Relaxed structures from a DFT study of these cases:
- an O vacancy with added N near the interface of amorphous HfO2 on amorphous SiO2
- an O vacancy near the interface of amorphous HfO2 on amorphous SiO2

They can include metastable forms and reference structures, such as a clean host or a free molecule. Learned potentials proposed many of the starting structures, and made any amorphous part.

A periodic cell (Hf40NO149Si35, charge +2, net moment 1 μB), relaxed in r2SCAN:
225
Lattice="11 0 0 0 11 0 0 0 24.3671" pbc="T T T"
O 7.016 3.663 0.077
Si 7.975 2.35 0.18
Hf 8.039 7.318 0.159
Hf 3.321 10.766 0.165
O 1.218 3.22 0.586
O 0.865 8.649 0.709
Hf 4.348 7.614 0.825
O 6.981 1.249 0.927
O 9.288 2.766 1.089
Hf 10.578 4.564 1.135
O 1.625 0.238 1.201
O 6.258 7.998 1.24
O 9.014 8.687 1.446
Hf 10.786 10.417 1.422
O 8.729 5.782 1.504
Hf 7.21 10.041 1.471
O 3.464 9.285 1.828
O 3.943 0.913 1.863
O 8.935 0.107 2.024
Hf 2.139 2.012 2.092
O 0.682 5.764 2.305
O 3.417 6.724 2.388
O 4.181 3.427 2.504
Hf 5.641 1.973 2.591
O 0.092 1.275 2.813
O 5.796 10.796 2.923
O 7.361 3.031 2.972
Hf 9.214 1.863 3.116
Hf 1.562 7.623 3.1
O 0.17 9.173 3.064
Hf 7.932 4.968 3.237
O 9.817 4.076 3.258
O 7.47 9.139 3.349
Hf 9.292 8.355 3.448
O 1.464 3.295 3.526
Hf 4.063 5.168 3.544
Hf 3.719 10.416 3.46
O 6.016 5.583 3.624
O 2.429 0.837 3.866
Hf 0.434 4.868 4.335
O 10.912 7.07 4.343
O 8.172 0.596 4.421
O 8.347 6.707 4.355
O 2.805 8.674 4.396
O 2.199 5.897 4.534
O 5.444 1.696 4.566
Hf 6.613 10.169 4.851
Hf 1.149 1.805 5.111
O 10.018 2.261 5.202
O 4.077 4.01 5.267
O 4.606 10.268 5.294
O 9.226 9.148 5.403
O 7.635 4.46 5.495
O 4.43 6.431 5.474
O 6.108 8.267 5.583
Hf 6.514 6.281 5.685
O 0.247 0.072 6.013
O 1.434 3.732 5.972
O 10.243 5.231 6.013
Hf 9.193 0.318 6.108
Hf 9.84 7.253 6.127
Hf 4.048 8.436 6.091
Hf 4.62 2.389 6.192
O 2.819 1.566 6.401
Hf 2.847 5.236 6.476
Hf 9.097 3.61 6.614
O 7.157 10.756 6.723
O 8.078 6.841 7.015
O 8.382 1.843 7.152
O 0.277 8.088 7.186
O 2.46 9.397 7.361
O 3.316 6.984 7.551
O 5.966 2.848 7.669
O 3.473 3.787 7.801
Hf 0.56 10.114 7.767
O 1.263 5.523 7.903
O 5.844 5.868 7.909
Hf 1.778 2.463 7.979
O 10.869 3.094 8.002
O 4.883 9.051 8.05
O 9.661 10.702 8.212
Hf 6.895 1.008 8.289
O 4.686 0.794 8.41
O 8.78 4.31 8.549
O 1.791 0.517 8.741
Hf 1.622 7.386 8.657
Hf 7.772 6.101 8.843
Hf 3.434 10.172 8.964
Hf 10.867 4.702 9.218
Hf 4.848 7.35 9.214
Hf 4.966 3.958 9.267
O 9.785 6.523 9.279
N 4.384 1.765 9.415
O 0.479 8.924 9.576
O 7.065 10.423 9.591
O 8.248 1.721 9.708
O 6.89 7.603 9.77
O 3.065 8.35 9.783
O 3.881 5.689 9.918
O 5.692 1.992 10.105
O 6.728 4.693 10.133
O 1.467 3.528 10.156
Hf 9.209 10.965 10.187
O 1.107 6.229 10.404
Hf 8.12 3.379 10.717
O 10.698 0.898 10.944
Hf 10.498 7.64 10.932
O 9.034 9.05 10.879
O 10.009 3.854 10.956
Hf 7.011 9.168 11.125
O 3.97 10.575 11.102
O 3.981 3.579 11.194
O 5.068 8.229 11.179
Hf 2.586 5.074 11.457
Hf 4.193 1.626 11.645
Hf 0.409 2.541 11.711
O 9.114 6.483 11.961
O 7.77 10.995 11.994
Si 4.214 9.274 12.084
O 2.296 1.581 12.337
O 7.813 2.583 12.453
O 0.512 7.788 12.595
O 5.59 1.367 12.929
O 1.103 4.231 12.889
Si 7.213 1.173 12.986
O 3.438 5.975 12.99
O 7.39 8.097 13.01
O 2.991 8.859 13
O 5.496 9.682 13.074
Si 8.534 6.949 13.374
O 0.219 1.932 13.642
Si 1.662 1.28 13.866
Si 0.195 7.453 14.14
Si 6.247 8.622 14.098
O 1.555 10.716 14.102
O 9.629 4.093 14.199
O 7.746 5.834 14.225
Si 0.245 4.394 14.342
Si 4.303 6.061 14.35
O 5.317 7.357 14.332
O 9.597 7.717 14.327
Si 2.297 9.334 14.406
O 7.642 0.841 14.499
O 5.067 4.635 14.534
O 0.49 5.96 14.597
O 2.736 1.947 14.849
O 1.173 8.377 15.017
Si 8.429 4.675 15.15
O 7.061 9.374 15.252
O 3.482 9.483 15.483
O 0.676 3.713 15.732
O 7.207 3.738 15.688
O 3.492 6.312 15.737
Si 7.736 10.818 15.731
Si 5.592 3.887 15.894
O 4.909 2.432 16.125
Si 3.38 1.959 16.349
O 9.257 10.807 16.293
O 9.182 5.311 16.423
O 0.344 1.349 16.869
O 6.846 0.277 16.988
O 3.14 0.526 17.025
Si 3.417 9.951 17.043
Si 0.89 2.885 17.097
O 5.069 4.775 17.159
Si 4.231 6.177 17.189
O 2.501 2.939 17.288
O 5.365 7.308 17.411
Si 10.048 0.578 17.495
O 4.832 9.781 17.703
O 2.415 9.024 17.898
Si 8.964 5.648 17.986
O 7.658 6.515 18.175
Si 6.229 10.357 18.155
O 9.175 1.738 18.252
O 3.134 6.449 18.344
O 0.158 3.429 18.44
O 10.23 6.478 18.525
O 7.095 9.021 18.474
Si 6.496 7.511 18.556
O 10.421 10.513 18.653
O 8.711 4.279 18.797
Si 2.624 7.854 19.019
Si 9.699 3.046 19.073
O 6.018 0.244 19.463
O 1.235 7.596 19.736
Si 10.703 7.18 19.893
O 5.946 7.144 20.04
Si 9.896 10.136 20.145
O 3.669 8.366 20.164
O 9.871 8.527 20.259
O 8.419 10.708 20.444
Si 7.027 0.479 20.682
O 9.693 2.82 20.692
O 7.217 2.065 20.809
O 10.527 6.117 21.114
Si 4.741 7.533 21.056
O 10.882 10.836 21.227
Si 8.369 2.828 21.637
O 3.954 6.244 21.646
O 7.821 4.299 22.019
O 6.317 10.93 22.019
O 5.408 8.443 22.253
O 0.929 1.837 22.648
Si 0.374 0.295 22.683
O 5.196 4.2 22.655
Si 10.664 6.533 22.671
O 1.01 7.484 22.696
O 2.574 4.096 22.772
Si 3.868 5.123 22.833
Si 6.147 9.684 22.996
O 1.669 10.247 23.024
O 8.544 2.017 23.055
Si 6.679 4.604 23.143
O 9.415 7.393 23.163
Si 1.969 2.772 23.498
O 6.766 6.132 23.586
Si 1.571 8.647 23.627
O 10.769 5.278 23.706
O 3.186 8.62 23.813
O 7.515 9.301 23.784
O 10.384 10.97 23.896
O 3.126 1.751 24.002
O 3.925 5.925 24.232
O 5.285 10.208 24.299

A periodic cell (Hf40NO149Si35, charge +3, net moment 2 μB), relaxed in r2SCAN:
225
Lattice="11 0 0 0 11 0 0 0 24.3671" pbc="T T T"
O 7.048 3.652 0.149
Si 8.028 2.349 0.221
Hf 8.045 7.349 0.179
Hf 3.364 10.755 0.195
O 1.234 3.269 0.594
Hf 4.395 7.584 0.83
O 0.963 8.647 0.818
O 7.051 1.234 0.971
O 9.338 2.755 1.143
Hf 10.59 4.575 1.13
O 1.701 0.291 1.34
O 6.284 8.062 1.284
O 8.749 5.774 1.478
O 9.029 8.672 1.488
Hf 7.262 10.059 1.5
Hf 10.871 10.462 1.515
O 4.048 0.905 1.849
O 3.554 9.298 1.809
Hf 2.341 2.139 2.033
O 9.005 0.111 2.077
O 0.666 5.804 2.305
O 3.432 6.72 2.397
O 4.169 3.382 2.488
Hf 5.691 1.944 2.666
O 7.381 3.022 3.006
O 5.841 10.812 2.955
O 0.106 1.208 3.055
Hf 1.557 7.627 3.055
O 0.185 9.182 3.122
Hf 9.216 1.854 3.179
Hf 7.932 4.968 3.178
O 9.815 4.097 3.269
O 7.541 9.214 3.417
Hf 3.74 10.436 3.439
O 1.471 3.36 3.463
Hf 4.057 5.136 3.543
O 6.007 5.57 3.547
Hf 9.315 8.371 3.49
O 2.579 0.991 3.885
Hf 0.394 4.907 4.331
O 8.335 6.708 4.327
O 10.904 7.054 4.372
O 2.786 8.701 4.355
O 8.199 0.605 4.494
O 2.196 5.905 4.534
O 5.444 1.687 4.643
Hf 6.624 10.213 4.905
Hf 1.101 1.8 4.954
O 10.002 2.32 5.241
O 4.011 3.962 5.258
O 4.604 10.262 5.258
O 7.604 4.477 5.436
O 4.471 6.389 5.447
O 6.098 8.267 5.453
O 9.341 9.116 5.497
Hf 6.553 6.304 5.583
O 0.294 0.134 6.021
O 1.365 3.764 5.951
O 10.209 5.225 6.045
Hf 4.062 8.425 6.027
Hf 9.21 0.321 6.209
Hf 9.871 7.231 6.186
Hf 4.477 2.25 6.275
Hf 2.885 5.268 6.398
O 2.491 1.681 6.544
Hf 8.993 3.614 6.597
O 7.263 10.66 6.805
O 8.035 6.826 6.997
O 0.506 7.945 7.125
O 8.3 1.847 7.159
O 3.172 7.029 7.404
O 2.686 9.761 7.397
O 5.918 2.935 7.604
Hf 0.713 9.91 7.59
O 4.762 0.682 7.688
O 3.52 3.79 7.818
Hf 1.661 2.938 7.947
O 5.061 8.75 7.876
O 10.71 3.12 7.962
O 1.337 5.266 8.04
O 5.787 5.811 8.014
O 9.863 10.684 8.21
Hf 6.701 1.071 8.251
O 8.642 4.29 8.586
Hf 7.737 6.129 8.849
Hf 1.728 7.239 8.818
O 1.368 0.829 8.862
Hf 4.11 10.203 8.87
Hf 5.03 4.045 9.241
O 9.767 6.551 9.171
Hf 10.688 4.695 9.291
Hf 4.86 7.295 9.278
N 2.519 0.944 9.351
O 0.542 8.836 9.488
O 3.159 8.421 9.635
O 6.213 10.44 9.606
O 8.203 1.542 9.672
O 6.88 7.628 9.792
O 3.663 5.766 9.851
O 5.705 2.209 10.05
Hf 9.377 0.008 10.138
O 1.347 3.515 10.133
O 6.689 4.795 10.228
O 0.977 6.191 10.493
Hf 7.927 3.254 10.639
O 8.945 9.102 10.646
O 9.858 3.737 10.924
Hf 10.445 7.711 10.877
O 10.811 0.805 11.046
O 3.906 3.62 11.038
Hf 6.929 9.241 11.082
O 3.966 10.631 11.129
O 5.029 8.248 11.204
Hf 4.303 1.686 11.513
Hf 2.52 5.041 11.481
Hf 0.346 2.547 11.773
O 9.109 6.541 11.903
O 7.75 10.998 11.868
Si 4.195 9.326 12.103
O 2.378 1.77 12.299
O 7.859 2.549 12.436
O 0.415 8.009 12.532
Si 7.221 1.148 12.933
O 5.601 1.415 12.877
O 1.039 4.268 12.875
O 7.358 8.127 12.936
O 3.424 5.936 12.971
O 3.014 8.818 13.03
O 5.492 9.725 13.083
Si 8.507 6.988 13.319
O 0.292 1.904 13.66
Si 1.806 1.398 13.83
Si 0.15 7.605 14.078
Si 6.24 8.623 14.072
O 1.851 10.836 14.068
O 9.638 4.154 14.2
O 7.74 5.865 14.173
Si 0.235 4.521 14.349
Si 4.294 6.064 14.333
O 5.313 7.353 14.277
O 9.545 7.783 14.28
O 7.671 0.747 14.414
Si 2.362 9.375 14.431
O 5.059 4.645 14.537
O 0.496 6.099 14.48
O 2.784 2.158 14.838
O 1.102 8.543 14.967
Si 8.42 4.733 15.138
O 7.082 9.326 15.238
O 3.51 9.4 15.56
O 7.211 3.788 15.684
O 0.696 3.858 15.735
O 3.48 6.349 15.711
Si 7.718 10.792 15.709
Si 5.597 3.942 15.919
O 4.913 2.5 16.214
O 9.206 10.841 16.348
Si 3.37 2.037 16.357
O 9.172 5.389 16.401
O 0.27 1.458 16.828
O 6.733 0.292 16.87
O 3.083 0.556 16.899
Si 0.857 2.974 17.085
Si 3.386 9.993 17.08
O 5.099 4.884 17.153
Si 4.228 6.266 17.167
O 2.464 2.972 17.318
O 5.333 7.432 17.376
Si 10.018 0.66 17.509
O 2.371 9.089 17.946
O 4.744 9.915 17.873
Si 8.936 5.727 17.966
O 7.641 6.621 18.108
Si 6.2 10.461 18.143
O 9.131 1.809 18.27
O 3.134 6.52 18.328
O 0.11 3.519 18.418
O 10.208 6.535 18.524
Si 6.478 7.608 18.518
O 7.067 9.124 18.456
O 10.465 10.63 18.679
O 8.663 4.362 18.782
Si 2.614 7.902 19.044
Si 9.659 3.133 19.069
O 6.126 0.427 19.404
O 1.233 7.609 19.762
Si 10.692 7.228 19.892
O 5.946 7.209 20.002
O 3.651 8.383 20.211
O 9.876 8.59 20.235
Si 9.937 10.2 20.157
O 8.479 10.808 20.463
Si 7.076 0.558 20.679
O 9.687 2.919 20.693
O 7.224 2.137 20.908
O 10.516 6.168 21.117
Si 4.76 7.551 21.057
O 10.926 10.822 21.288
Si 8.402 2.899 21.69
O 4.014 6.236 21.65
O 6.337 10.909 21.953
O 7.856 4.361 22.119
O 5.446 8.432 22.273
Si 0.406 0.293 22.739
O 0.971 1.83 22.677
O 5.221 4.187 22.715
Si 10.653 6.552 22.677
O 2.598 4.094 22.751
Si 3.894 5.12 22.836
O 0.99 7.515 22.759
Si 6.178 9.704 22.977
O 8.619 2.065 23.095
O 1.704 10.251 23.114
Si 6.689 4.611 23.23
O 9.393 7.397 23.168
Si 1.978 2.802 23.512
O 10.772 5.286 23.7
O 6.714 6.134 23.716
Si 1.608 8.637 23.694
O 3.226 8.596 23.835
O 7.534 9.332 23.803
O 10.444 10.98 23.981
O 3.117 1.82 24.139
O 3.902 5.908 24.245
O 5.302 10.274 24.248

A periodic cell (Hf40NO149Si35, charge +1), relaxed in r2SCAN:
225
Lattice="11 0 0 0 11 0 0 0 24.3671" pbc="T T T"
O 7.034 3.691 0.077
Si 7.999 2.381 0.181
Hf 8.058 7.357 0.158
Hf 3.347 10.766 0.203
O 1.217 3.28 0.556
O 0.858 8.729 0.621
O 7.037 1.265 0.938
Hf 4.364 7.604 0.885
O 9.314 2.81 1.078
Hf 10.611 4.615 1.142
O 6.274 8.025 1.241
O 1.68 0.277 1.273
O 9.055 8.714 1.419
Hf 10.853 10.429 1.399
O 8.739 5.83 1.5
Hf 7.274 10.081 1.477
O 4.029 0.905 1.843
O 3.476 9.288 1.855
O 9.025 0.144 1.99
Hf 2.281 2.122 2.027
O 0.676 5.868 2.282
O 4.192 3.388 2.511
O 3.465 6.714 2.461
Hf 5.682 1.956 2.679
O 0.168 1.399 2.89
O 5.844 10.796 2.929
O 7.389 3.037 2.97
O 0.214 9.161 3.025
Hf 9.244 1.889 3.09
O 9.837 4.126 3.236
Hf 7.926 4.981 3.214
Hf 1.631 7.642 3.168
O 7.559 9.157 3.321
O 1.546 3.467 3.398
Hf 9.353 8.317 3.422
Hf 3.743 10.46 3.476
Hf 4.037 5.099 3.645
O 6.002 5.535 3.619
O 2.567 1.016 3.865
Hf 0.409 4.986 4.324
O 8.171 0.612 4.36
O 8.372 6.69 4.356
O 10.935 7.101 4.391
O 2.763 8.758 4.432
O 5.405 1.695 4.629
O 2.216 5.976 4.582
Hf 6.671 10.123 4.849
Hf 1.14 1.967 4.929
O 10.005 2.308 5.168
O 4.678 10.204 5.23
O 3.934 3.91 5.321
O 7.65 4.439 5.436
O 6.155 8.192 5.428
O 9.307 9.117 5.353
O 0.313 0.143 5.622
O 4.498 6.303 5.569
Hf 6.559 6.243 5.677
O 1.301 3.86 5.837
O 10.197 5.28 6.026
Hf 9.22 0.365 6.053
Hf 4.118 8.367 6.093
Hf 9.815 7.272 6.192
Hf 4.495 2.215 6.314
O 2.471 1.659 6.505
Hf 2.779 5.183 6.536
Hf 9.078 3.601 6.572
O 7.313 10.64 6.713
O 8.358 1.828 7.141
O 8.045 6.8 7.071
O 0.435 8.042 7.127
Hf 0.855 10.049 7.148
O 2.781 9.684 7.282
O 3.102 7.028 7.409
O 4.832 0.633 7.64
O 5.948 2.886 7.631
O 9.95 10.518 7.802
O 3.467 3.682 7.927
O 5.064 8.697 7.874
O 10.905 3.007 7.987
O 1.273 5.447 8.036
O 5.826 5.768 8.097
Hf 6.781 0.942 8.24
Hf 1.825 2.456 8.317
O 8.778 4.253 8.478
O 1.092 0.455 8.739
Hf 1.647 7.391 8.783
Hf 3.998 10.279 8.911
Hf 7.775 6.028 8.951
Hf 10.784 4.631 9.222
N 2.487 0.774 9.259
Hf 5.122 4.006 9.255
O 9.784 6.493 9.255
Hf 4.904 7.356 9.348
O 6.139 10.39 9.541
O 0.399 8.944 9.596
O 8.417 1.106 9.668
O 3.154 8.452 9.653
Hf 10.111 10.753 9.797
O 3.811 5.762 9.923
O 6.928 7.573 9.852
O 5.844 2.13 10.1
O 1.374 3.576 10.225
O 6.876 4.578 10.2
O 1.06 6.276 10.495
Hf 7.997 2.889 10.587
O 9.05 9.267 10.693
O 9.839 3.671 10.881
Hf 10.405 7.654 10.919
O 3.924 3.582 10.964
Hf 7.037 9.361 10.999
O 10.851 0.878 11.155
O 4.006 10.67 11.232
O 5.099 8.361 11.282
Hf 2.569 5.075 11.441
Hf 4.288 1.691 11.549
Hf 0.327 2.613 11.847
O 8.969 6.637 11.923
O 7.241 10.942 12.145
Si 4.192 9.361 12.196
O 2.396 1.872 12.361
O 7.842 2.455 12.455
O 0.364 7.913 12.581
O 1.03 4.366 12.929
O 3.474 5.92 12.984
O 7.261 8.233 12.994
O 2.902 8.796 12.973
Si 7.013 1.214 13.1
O 5.438 1.667 13.071
Si 8.392 7.074 13.349
O 5.213 9.769 13.418
O 0.315 1.978 13.75
Si 1.826 1.453 13.864
Si 0.067 7.615 14.134
O 1.88 10.883 14.051
O 9.635 4.177 14.235
O 7.702 5.89 14.194
Si 6.155 8.685 14.163
O 9.464 7.822 14.315
Si 0.235 4.561 14.395
Si 4.307 6.053 14.362
O 5.337 7.328 14.392
Si 2.293 9.384 14.378
O 7.502 0.899 14.595
O 5.056 4.624 14.584
O 0.429 6.141 14.629
O 2.797 2.183 14.902
O 0.996 8.633 14.957
Si 8.406 4.767 15.142
O 7.038 9.385 15.323
O 3.408 9.352 15.543
O 7.217 3.812 15.725
O 3.458 6.307 15.736
O 0.706 3.887 15.784
Si 7.687 10.839 15.784
Si 5.601 3.924 15.954
O 4.947 2.469 16.271
O 9.233 10.879 16.286
Si 3.395 2.027 16.397
O 9.155 5.429 16.409
O 0.311 1.459 16.845
O 3.09 0.543 16.925
Si 3.366 9.97 17.04
O 6.852 0.299 17.077
Si 0.891 2.978 17.104
O 5.071 4.845 17.198
Si 4.197 6.225 17.189
O 2.494 2.965 17.366
O 5.311 7.376 17.431
Si 10.029 0.668 17.472
O 4.78 9.861 17.724
Si 8.942 5.729 17.975
O 2.369 9.099 17.962
O 9.156 1.821 18.242
O 7.627 6.58 18.167
Si 6.176 10.396 18.215
O 3.092 6.503 18.34
O 0.149 3.51 18.449
O 10.207 6.559 18.519
Si 6.446 7.54 18.577
O 7.021 9.057 18.563
O 10.419 10.606 18.634
O 8.701 4.357 18.787
Si 2.603 7.902 19.04
Si 9.688 3.123 19.064
O 5.973 0.288 19.524
O 1.222 7.632 19.77
Si 10.682 7.242 19.894
O 5.912 7.117 20.052
Si 9.903 10.212 20.123
O 3.662 8.398 20.181
O 9.864 8.602 20.239
O 8.429 10.792 20.428
Si 7.029 0.54 20.699
O 9.691 2.883 20.681
O 7.213 2.128 20.814
O 10.494 6.175 21.108
Si 4.737 7.568 21.073
O 10.908 10.88 21.208
Si 8.377 2.879 21.638
O 3.944 6.3 21.693
O 7.838 4.351 22.027
O 6.362 10.992 22.056
O 5.433 8.506 22.227
O 1.002 1.872 22.598
Si 0.436 0.335 22.653
O 5.214 4.241 22.652
Si 10.673 6.583 22.666
O 1.038 7.515 22.658
O 2.602 4.128 22.76
Si 3.887 5.157 22.855
O 8.562 2.06 23.048
Si 6.165 9.728 23.004
O 1.74 10.288 22.982
Si 6.696 4.642 23.152
O 9.432 7.452 23.157
Si 1.982 2.819 23.495
O 6.772 6.171 23.59
Si 1.611 8.682 23.578
O 10.781 5.331 23.701
O 3.216 8.622 23.839
O 7.532 9.336 23.789
O 10.463 0.041 23.882
O 3.114 1.822 24.106
O 3.937 5.925 24.272
O 5.299 10.251 24.297

A periodic cell (Hf40NO149Si35, net moment 1 μB), relaxed in r2SCAN:
225
Lattice="11 0 0 0 11 0 0 0 24.3671" pbc="T T T"
O 7.04 3.698 0.072
Si 7.994 2.379 0.189
Hf 8.046 7.356 0.165
Hf 3.332 10.768 0.221
O 1.216 3.275 0.564
O 0.832 8.742 0.607
O 7.019 1.267 0.926
Hf 4.34 7.603 0.901
O 9.308 2.803 1.086
Hf 10.601 4.611 1.161
O 6.252 8.015 1.224
O 1.657 0.285 1.269
O 9.044 8.719 1.409
Hf 10.833 10.427 1.412
O 8.723 5.834 1.506
Hf 7.263 10.089 1.479
O 4.004 0.902 1.863
O 3.469 9.295 1.866
O 9.002 0.149 1.986
Hf 2.256 2.118 2.06
O 0.656 5.869 2.289
O 4.16 3.385 2.517
O 3.444 6.712 2.471
Hf 5.658 1.961 2.696
O 0.148 1.365 2.911
O 5.84 10.8 2.935
O 7.375 3.021 2.979
O 0.197 9.146 3.022
Hf 9.229 1.882 3.116
O 9.82 4.12 3.237
Hf 7.909 4.976 3.232
Hf 1.622 7.637 3.211
O 7.534 9.131 3.298
O 1.503 3.453 3.4
Hf 9.33 8.285 3.415
Hf 3.735 10.46 3.499
O 5.985 5.506 3.635
Hf 4.017 5.098 3.671
O 2.544 1.008 3.9
Hf 0.389 4.984 4.339
O 8.354 6.67 4.346
O 8.17 0.59 4.368
O 10.921 7.103 4.405
O 2.763 8.76 4.448
O 5.355 1.701 4.629
O 2.194 5.978 4.588
Hf 6.674 10.092 4.853
Hf 1.112 1.956 4.972
O 9.996 2.31 5.17
O 4.684 10.188 5.231
O 3.887 3.887 5.313
O 9.258 9.1 5.314
O 6.145 8.166 5.436
O 7.657 4.427 5.454
O 4.481 6.287 5.571
O 0.29 0.148 5.708
Hf 6.547 6.216 5.718
O 1.28 3.858 5.821
O 10.186 5.3 6.039
Hf 9.204 0.323 6.08
Hf 4.122 8.368 6.127
Hf 9.832 7.305 6.219
Hf 4.457 2.207 6.337
O 2.43 1.633 6.578
Hf 9.103 3.604 6.596
Hf 2.761 5.159 6.572
O 7.282 10.649 6.705
O 8.052 6.81 7.069
O 0.462 8.044 7.126
O 8.378 1.822 7.152
Hf 0.83 10.088 7.28
O 3.15 7.018 7.438
O 2.775 9.696 7.36
O 4.871 0.575 7.563
O 5.925 2.885 7.595
O 9.792 10.309 7.775
O 3.433 3.682 7.918
O 5.102 8.71 7.883
O 10.949 3.073 7.98
O 1.265 5.493 8.027
O 5.843 5.762 8.051
Hf 6.774 0.98 8.234
Hf 1.806 2.29 8.424
O 8.774 4.243 8.504
O 0.854 0.515 8.712
Hf 1.674 7.407 8.781
Hf 7.793 6.041 8.948
Hf 4.045 10.298 8.967
Hf 5.111 4.002 9.246
Hf 10.817 4.642 9.236
O 9.796 6.504 9.244
Hf 4.909 7.346 9.332
N 3.353 1.26 9.449
O 8.434 1.143 9.647
O 0.439 8.956 9.57
O 6.118 10.438 9.594
O 3.189 8.451 9.669
Hf 10.07 10.822 9.745
O 6.935 7.588 9.823
O 3.803 5.755 9.9
O 5.974 2.21 10.058
O 6.858 4.645 10.201
O 1.386 3.541 10.25
O 1.076 6.278 10.495
Hf 7.98 2.937 10.573
O 9.06 9.262 10.641
O 9.849 3.713 10.894
Hf 10.425 7.688 10.887
O 4.013 3.646 11.05
Hf 7.057 9.345 11.002
O 10.805 0.885 11.187
O 5.119 8.326 11.286
O 3.871 10.577 11.27
Hf 4.223 1.671 11.409
Hf 2.596 5.059 11.444
Hf 0.285 2.613 11.876
O 8.998 6.639 11.901
Si 4.176 9.295 12.206
O 7.376 10.882 12.166
O 2.373 1.867 12.32
O 7.873 2.439 12.434
O 0.355 7.947 12.575
O 5.466 1.548 12.92
Si 7.035 1.183 13.048
O 1.049 4.352 12.953
O 3.487 5.917 12.991
O 7.27 8.202 12.98
O 2.931 8.684 13.032
Si 8.409 7.053 13.324
O 5.225 9.738 13.399
Si 1.853 1.429 13.83
O 0.334 1.939 13.773
O 1.964 10.857 14.007
Si 0.066 7.628 14.122
Si 6.173 8.669 14.148
O 7.718 5.86 14.16
O 9.66 4.168 14.252
O 9.461 7.801 14.314
Si 0.258 4.573 14.404
Si 4.324 6.046 14.36
O 5.365 7.31 14.41
Si 2.309 9.352 14.387
O 7.481 0.914 14.58
O 5.07 4.617 14.588
O 0.445 6.156 14.623
O 2.814 2.168 14.877
O 0.979 8.653 14.962
Si 8.418 4.761 15.135
O 7.053 9.382 15.303
O 3.408 9.317 15.571
O 7.232 3.81 15.735
O 3.472 6.297 15.737
O 0.719 3.902 15.8
Si 7.675 10.849 15.756
Si 5.614 3.917 15.954
O 4.956 2.463 16.267
O 9.217 10.89 16.281
Si 3.405 2.015 16.372
O 9.146 5.452 16.402
O 0.309 1.453 16.842
O 3.104 0.531 16.91
O 6.826 0.288 17.052
Si 0.901 2.968 17.101
Si 3.363 9.959 17.052
O 5.083 4.837 17.202
Si 4.215 6.221 17.186
O 2.505 2.944 17.353
O 5.334 7.367 17.425
Si 10.023 0.665 17.465
O 4.766 9.845 17.764
Si 8.949 5.729 17.973
O 2.355 9.104 17.982
O 9.157 1.817 18.244
O 7.64 6.578 18.205
Si 6.175 10.392 18.206
O 3.112 6.509 18.338
O 0.165 3.491 18.456
O 10.218 6.55 18.521
Si 6.453 7.543 18.582
O 7.029 9.059 18.554
O 10.415 10.601 18.626
O 8.716 4.349 18.773
Si 2.605 7.897 19.047
Si 9.698 3.116 19.064
O 5.986 0.294 19.51
O 1.231 7.599 19.776
Si 10.686 7.231 19.902
O 5.905 7.129 20.054
Si 9.908 10.21 20.121
O 3.654 8.397 20.193
O 9.88 8.6 20.236
O 8.431 10.778 20.427
Si 7.034 0.532 20.696
O 9.694 2.882 20.682
O 7.223 2.119 20.812
O 10.485 6.169 21.116
Si 4.731 7.567 21.082
O 10.907 10.889 21.205
Si 8.38 2.875 21.641
O 3.943 6.291 21.692
O 7.832 4.346 22.015
O 6.354 10.983 22.044
O 5.421 8.506 22.233
O 0.993 1.874 22.604
Si 0.428 0.336 22.659
O 5.213 4.235 22.653
Si 10.662 6.58 22.677
O 1.027 7.515 22.657
O 2.599 4.122 22.766
Si 3.885 5.151 22.861
Si 6.152 9.73 23.009
O 1.733 10.289 22.974
O 8.562 2.061 23.051
Si 6.697 4.641 23.147
O 9.418 7.451 23.157
Si 1.981 2.812 23.507
O 6.773 6.172 23.568
Si 1.597 8.687 23.576
O 10.77 5.33 23.711
O 3.2 8.619 23.846
O 7.518 9.338 23.788
O 10.451 0.04 23.882
O 3.117 1.81 24.094
O 3.934 5.924 24.273
O 5.284 10.263 24.291
